First-principles data

| formula | space group | theory | remark | result | experimental value |
|---|---|---|---|---|---|
| Fr2TlCeF6 | Fm-3m | r2SCAN+U | - | computed minimum direct band gap 2.24 eV; computed fundamental gap including spin–orbit effects 2.04 eV | - |
| SmAg2Si2 | I4/mmm | r2SCAN meta-GGA | - | worst-axis ρ_0λ 21.7 ×10⁻¹⁶ Ω m² | - |
| AgZrGe2O7 | C2 | r2SCAN meta-GGA | - | ρ_calc 5.16 g/cc | - |
| Sr5PbO6 | C2/m | r2SCAN meta-GGA | - | electric field gradient V_zz at Pb 0.72 ×10²¹ V/m²; EFG asymmetry parameter η at the Pb site 0.19 | - |
| KBeP | C2/m | r2SCAN meta-GGA | - | Bader partial charge averaged over K sites 0.79 e; Bader partial charge averaged over Be sites 1.60 e; Bader partial charge averaged over P sites -2.39 e | - |
| YGe2 | Cmmm | r2SCAN meta-GGA | - | average QTAIM atomic volume of Y 16.1 Å³; average QTAIM atomic volume of Ge 24.0 Å³ | - |
| La5CoRe3O16 | P-1 | HSE06 hybrid DFT | - | maximum magnitude of the atomic-sphere moment μ(Co) 2.61 μB; maximum magnitude of the atomic-sphere moment μ(Re) 0.86 μB | - |
| Rh2Se2BrCl | Cm | r2SCAN+rVV10 shifted to the HSE06 gap | - | computed absorption onset energy minus bandgap 0.23 eV; direct optical absorption onset E_onset at 10 μm⁻¹ 2.43 eV; direct contribution to the absorption coefficient at 589 nm 3.1 per μm; ideal solar cell efficiency η (thickness L = 0.5 μm, direct absorption) 21.1 % | - |
| Ge3Se4 | C2/m | r2SCAN meta-GGA | - | worst-axis ρ_0λ 28.3 ×10⁻¹⁶ Ω m² | - |
| Rb2TlTeSe | P21/m | r2SCAN+rVV10 | - | Fermi-level DOS including spin-orbit effects 0.12 per eV per atom | - |
| LaIn2Pb | P4/mmm | r2SCAN meta-GGA | - | abs. cross section per particle volume (small sphere in water, 400–700 nm) 16 μm²/μm³; abs. cross section per particle volume (small sphere in water, 700–1350 nm) 3.5 μm²/μm³ | - |
| SrCaZn4 | Imm2 | r2SCAN meta-GGA | metallic, and in good metals electrons carry most of the heat | B/G ratio 2.00; longitudinal speed of sound 3.88 km/s; transverse sound velocity 2.13 km/s; average speed of sound 2.37 km/s; Θ_D 252 K; glass limit of κ_lat 0.58 W m⁻¹ K⁻¹ | - |
| 3C-barium ruthenate | - | r2SCAN meta-GGA | - | stiffness coefficient c11 320 GPa; stiffness coefficient c12 104 GPa; stiffness coefficient c44 94.8 GPa | - |
| MnSn2F6 | C2/c | r2SCAN+U | - | mean Mn spin moment together with the spin it induces in its surroundings 5 μB | - |
| YRh2In | Fm-3m | r2SCAN meta-GGA | - | 5p orbital population per In atom (occupied states) 2.1; band center ε_5p − E_F of occupied In states -3.32 eV | - |
| Nb4W3Mn | P4/mmm | r2SCAN meta-GGA | - | slope of ln(magnetic moment) vs. ln(volume) 3.88; K 193 GPa | - |
| Cu2CdGeTe2S2 | Fmm2 | r2SCAN meta-GGA | - | average QTAIM atomic volume of Cu 15.5 Å³; average QTAIM atomic volume of Cd 21.6 Å³; average QTAIM atomic volume of Ge 17.2 Å³; average QTAIM atomic volume of Te 35.3 Å³; average QTAIM atomic volume of S 25.5 Å³ | - |
| Cu3TaTeSe2S | Cm | r2SCAN meta-GGA | - | E_f -0.6 eV atom⁻¹ | - |
| BaPb(CO3)2 | C2/c | r2SCAN shifted to the HSE06 gap | - | refractive index extrapolated to infinite wavelength 1.77; electronic dielectric constant 3.13; real part of the complex refractive index at 589 nm 1.80; optical birefringence (λ → ∞) 0.165; Δn at 589 nm 0.176; Abbe number 41 | - |
| YbInI4 | P2/m | r2SCAN+rVV10 | - | atomic volume 40 Å^3/atom | - |
| gallium(III) nitride (GaN) | - | r2SCAN meta-GGA | - | m_n* parallel to the (001) plane 0.20 mₑ; effective mass of electrons along the crystallographic c axis 0.18 mₑ | electron mass 0.2 m_e (wurtzite, in the basal plane, reflectance spectrum), electron mass 0.2 m_e (along c) |
| Sc2CoZn | Cmcm | r2SCAN meta-GGA | - | worst-axis ρ_0λ 19.4 ×10⁻¹⁶ Ω m²; spin polarization of the current 72 % | - |
| C10H13ClN2O4 | P21 | r2SCAN+rVV10 | - | 2p orbital population per N atom (occupied states) 2.9; centre of gravity of the occupied N 2p states with respect to the top of the valence band -7.31 eV; 3p orbital population per Cl atom (occupied states) 5.7; centre of gravity of the occupied Cl 3p states with respect to the top of the valence band -0.35 eV | - |
| YNi4P3 | P4/mmm | r2SCAN meta-GGA | - | atomic volume 13 Å^3/atom | - |